Simulation summary

[SCAN+rVV10] InGaPSb [Pmn2_1]: electronic density of states near the Fermi level (within about 0.2 eV) = 0.023 states/eV per atom
[DFT-PBEsol] Mg-Sc-Ag-Ni compound MgScAgNi [F-43m]: electronic density of states near the Fermi level (within about 0.2 eV) = 0.691 states/eV per atom, average band velocity magnitude at E_F = 5.320 10⁵ m/s, G_VRH = 33.96 GPa, modulus of elasticity (Hill average) = 91.04 GPa, C11 = 124.7 GPa, C12 = 80.08 GPa
[rev-vdW-DF2] SnSTe [R-3m], on the lattice of TiSTe: electronic density of states near the Fermi level (within about 0.2 eV) = 0.450 states/eV per atom
[DFT-HSE06] Nb2Pd [P4/nmm]: electronic density of states near the Fermi level (within about 0.2 eV) = 0.633 states/eV per atom
[DFT-r2SCAN] Sc-Hf-Al compound ScHfAl [P4/nmm], on the lattice of ScHfSn: electronic density of states near the Fermi level (within about 0.2 eV) = 0.861 states/eV per atom, direction-averaged Drude plasma frequency = 2.757 eV, intraband plasma energy for polarisation parallel to the basal plane = 3.060 eV, Drude plasma frequency for light polarized along c = 2.020 eV, directionally averaged resistivity–mean free path product = 19.12 10⁻¹⁶ Ω m², resistivity–mean free path product in the basal plane = 16.14 10⁻¹⁶ Ω m²
[DFT (LDA)] magnesium scandium carbide Mg2Sc6C [Fm-3m]: electronic density of states near the Fermi level (within about 0.2 eV) = 1.410 states/eV per atom, G_VRH = 26.44 GPa, modulus of elasticity (Hill average) = 70.11 GPa, C11 = 77.88 GPa, C12 = 61.59 GPa, C44 = 54.95 GPa
[optB88-vdW] Ag-Cu-Al compound Ag2Cu3Al2 [C2/m], -1% uniaxial strain along [001]: electronic density of states near the Fermi level (within about 0.2 eV) = 0.259 states/eV per atom
[DFT-HSE06] Ca-Sc-Zn-Ga compound CaScZnGa [F-43m]: electronic density of states near the Fermi level (within about 0.2 eV) = 0.399 states/eV per atom, average band velocity magnitude at E_F = 5.545 10⁵ m/s